Calculated properties

formula & space group & functional & V/N [Å³/atom] \\
\hline
In$_{4}$GaN$_{4}$Sb & #160 & GGA-PBEsol & 17.4 \\